First-principles data

Compound & Symmetry & Case & Method & Remark & Result \\
\hline
W2Ni2CS & Pmn21 & - & DFT (PBEsol) & - & density of states N(E) averaged over approximately E_F ± 0.4 eV 0.550 states/eV per atom \\
Al6N5As & Pm & - & rSCAN & - & density of states N(E) averaged over approximately E_F ± 0.4 eV 0.063 states/eV per atom \\
goethite (HFeO2) & Pnma & FM ordering & DFT (PBEsol) & doubtful & density of states N(E) averaged over approximately E_F ± 0.4 eV 0.651 states/eV per atom; spin polarization near the Fermi level -21.79 % \\
Ni3ZnO4 & Pm-3n & - & DFT (PBE) & - & density of states N(E) averaged over approximately E_F ± 0.4 eV 0.352 states/eV per atom \\